According to rev-vdW-DF2//r2SCAN+rVV10, an inhibitor layer of methanesulfonic acid (bound by MeSO3H + OH* → CH3SO3* + H2O) on non-crystalline HfO2 with 6.7 surface OH groups per square nanometer (1.19 nm² cell) (remark: r2SCAN+rVV10 missed its lab check on layers' densities and losses; one patch of a glass that a learned potential made) has a stepwise reaction energy per added molecule for a coverage increase from 0 to 0.8 molecules/nm² of -1.18 eV, a stepwise reaction energy per added molecule for a coverage increase from 0.8 to 1.7 molecules/nm² of -0.87 eV, a stepwise reaction energy per added molecule for a coverage increase from 1.7 to 2.5 molecules/nm² of -1.13 eV, a stepwise reaction energy per added molecule for a coverage increase from 2.5 to 3.3 molecules/nm² of -0.73 eV, a stepwise reaction energy per added molecule for a coverage increase from 3.3 to 4.2 molecules/nm² of -0.19 eV and a stepwise reaction energy per added molecule for a coverage increase from 4.2 to 5 molecules/nm² of 0.23 eV.

At the optB88-vdW on rev-vdW-DF2 geometries level, an ordered monolayer of the phosphonic acid C8H19O3P (R-PO(OH)2 → RPO3H* + H*, R = octyl, H* on a surface anion) on bare α-Al2O3(0001) (remark: not checked against measurements; a small difference, which magnifies errors; at one density or more, protons moved, so the layer isn't quite the equation's product; at one density or more, includes a rearrangement of the surface) shows an incremental reaction energy per added molecule (2.56 → 3.41 nm⁻², negative if exothermic) of -2.5 eV and an incremental reaction energy per added molecule (3.41 → 5.11 nm⁻², negative if exothermic) of -4.2 eV.

At the optB88-vdW//r2SCAN+rVV10 level, an inhibitor layer of 1-hexene (bound by BuCHCH2 → C6H11* + ½ H2) on clean Cu(111) (1.48 nm² cell) (remark: r2SCAN+rVV10 missed its lab check on layers' densities and losses) shows a stepwise reaction energy per added molecule for a coverage increase from 0 to 0.7 molecules/nm² of -0.07 eV, a stepwise reaction energy per added molecule for a coverage increase from 0.7 to 1.3 molecules/nm² of -0.10 eV and a stepwise reaction energy per added molecule for a coverage increase from 1.3 to 2 molecules/nm² of -0.14 eV.

At the RPBE//r2SCAN+rVV10 level, an inhibitor layer of thiophene (bound by thiophene → C4H4S*) on clean W(110) (1.48 nm² cell) (remark: r2SCAN+rVV10 missed its lab check on layers' densities and losses) shows a stepwise reaction energy per added molecule for a coverage increase from 0 to 0.7 molecules/nm² of -2.60 eV, a stepwise reaction energy per added molecule for a coverage increase from 0.7 to 1.3 molecules/nm² of -2.37 eV, a stepwise reaction energy per added molecule for a coverage increase from 1.3 to 2 molecules/nm² of -2.48 eV, a stepwise reaction energy per added molecule for a coverage increase from 2 to 2.7 molecules/nm² of -1.12 eV and a stepwise reaction energy per added molecule for a coverage increase from 2.7 to 3.4 molecules/nm² of 0.89 eV.

At the HSE06-D3(BJ)//r2SCAN+rVV10 level, an inhibitor layer of butanethiol (bound by BuSH + OH* → C4H9S* + H2O) on non-crystalline TiO2 with 4.1 surface OH groups per square nanometer (1.46 nm² cell) (remark: r2SCAN+rVV10 missed its lab check on layers' densities and losses; one patch of a glass that a learned potential made; the full layer is unfavourable at 200 °C and 100 Pa) shows a stepwise reaction energy per added molecule for a coverage increase from 2 to 2.7 molecules/nm² of -0.04 eV and a stepwise reaction energy per added molecule for a coverage increase from 2.7 to 3.4 molecules/nm² of 0.36 eV.

According to BEEF-vdW on rev-vdW-DF2 geometries, an ordered monolayer of the thiol C12H10S (R-SH → RS* + ½ H2, R = biphenyl-4-yl) on bare Ru(0001) (remark: not checked against measurements; a small difference, which magnifies errors) has an incremental reaction energy per added molecule (3.17 → 3.97 nm⁻², negative if exothermic) of -2.9 eV and an incremental reaction energy per added molecule (3.97 → 4.54 nm⁻², negative if exothermic) of -0.4 eV.

According to r2SCAN+rVV10, an inhibitor layer of 1,2-ethanedithiol (bound by ethanedithiol → C2H5S2* + ½ H2) on TiN(100) (clean surface) (1.78 nm² cell) (remark: this method missed its lab check on layers' densities and losses) has a stepwise reaction energy per added molecule for a coverage increase from 0 to 0.6 molecules/nm² of -2.02 eV, a stepwise reaction energy per added molecule for a coverage increase from 0.6 to 1.1 molecules/nm² of -2.16 eV, a stepwise reaction energy per added molecule for a coverage increase from 1.1 to 1.7 molecules/nm² of -2.03 eV, a stepwise reaction energy per added molecule for a coverage increase from 1.7 to 2.2 molecules/nm² of -2.17 eV, a stepwise reaction energy per added molecule for a coverage increase from 2.2 to 2.8 molecules/nm² of -2.15 eV and a stepwise reaction energy per added molecule for a coverage increase from 2.8 to 3.4 molecules/nm² of -1.62 eV.

According to r2SCAN+rVV10, an inhibitor layer of aniline (bound by aniline → C6H6N* + H*, opening a bond of the surface) on methylated amorphous SiO2 with 2.8 × 10¹⁴ Si-CH3/cm² and 1.4 × 10¹⁴ OH/cm² (SiOCH model) (1.45 nm² cell) (remark: this method missed its lab check on layers' densities and losses; one patch of a glass that a learned potential made; sensitive to the site; the slab may have a lower form; this layer may not form) has a stepwise reaction energy per added molecule for a coverage increase from 0 to 0.7 molecules/nm² of -0.95 eV, a stepwise reaction energy per added molecule for a coverage increase from 0.7 to 1.4 molecules/nm² of -0.64 eV, a stepwise reaction energy per added molecule for a coverage increase from 1.4 to 2.1 molecules/nm² of -0.42 eV, a stepwise reaction energy per added molecule for a coverage increase from 2.1 to 2.8 molecules/nm² of -0.14 eV, a stepwise reaction energy per added molecule for a coverage increase from 2.8 to 3.4 molecules/nm² of -0.33 eV and a stepwise reaction energy per added molecule for a coverage increase from 3.4 to 4.1 molecules/nm² of -0.22 eV.

At the rev-vdW-DF2//r2SCAN+rVV10 level, an inhibitor layer of 1-octanethiol (bound by OctSH → C8H17S* + ½ H2) on clean Mo(110) (1.54 nm² cell) (remark: r2SCAN+rVV10 missed its lab check on layers' densities and losses) shows a stepwise reaction energy per added molecule for a coverage increase from 3.9 to 4.6 molecules/nm² of -2.43 eV, a stepwise reaction energy per added molecule for a coverage increase from 4.6 to 5.2 molecules/nm² of -2.36 eV, a stepwise reaction energy per added molecule for a coverage increase from 5.2 to 5.9 molecules/nm² of -2.80 eV and a stepwise reaction energy per added molecule for a coverage increase from 5.9 to 6.5 molecules/nm² of 0.65 eV.

According to rev-vdW-DF2, an ordered monolayer of the thiol C10H5F17S (R-SH → RS* + H*, R = 1H,1H,2H,2H-perfluorodecyl, H* on a surface anion) on adsorbate-free Cu2O(111) (remark: not checked against measurements; a non-stoichiometric surface may be more stable; a small difference, which magnifies errors; at one density or more, includes a rearrangement of the surface) has an incremental reaction energy per added molecule (1.61 → 2.15 nm⁻², negative if exothermic) of -2.9 eV and an incremental reaction energy per added molecule (2.15 → 3.23 nm⁻², negative if exothermic) of -1.9 eV.

According to optB88-vdW on rev-vdW-DF2 geometries, an ordered monolayer of the thiol C10H5F17S (R-SH → RS* + ½ H2, R = 1H,1H,2H,2H-perfluorodecyl) on clean Ta(110) (remark: not checked against measurements; a small difference, which magnifies errors) has an incremental reaction energy per added molecule (2.61 → 3.26 nm⁻², negative if exothermic) of -4.5 eV and an incremental reaction energy per added molecule (3.26 → 3.72 nm⁻², negative if exothermic) of -3.1 eV.